dielectric-dependent r2SCAN hybrid on r2SCAN geometries predicts that Mo_i at the 90° Shockley partial in Si (silicon) (space group Fd-3m) (Burgers vector 1/6⟨112⟩, line along ⟨110⟩, glide plane (111), core structure: glide set, with the double-period reconstruction, one defect per 15.4 Å of line) (remark: the same calculation in r2SCAN missed its lab check) has a binding energy to the dislocation (positive if they attract, charge 0) of 0.37 eV.